crystal; case; functional; remark; net growth per cycle (GPC) of N at 100 °C [atoms/nm²]; net growth per cycle (GPC) of Ta at 100 °C [atoms/nm²]
thermal ALD of TaN on N-terminated ε-TaN(10-11) from TaF5, then NH3, then H2; doses: 10 Pa for 2 s then 100 Pa for 10 s then 100 Pa for 10 s, with 5 s purges; a mean-field microkinetic model on r2SCAN+rVV10//rev-vdW-DF2 (worse than guessing on published processes); "this model missed its lab check; the model lacks some of a nitride's states, so a lack of growth may be false; no growth of TaN; that may be false, as this functional puts deposition too far uphill; not yet steady"; 0.033; 0.00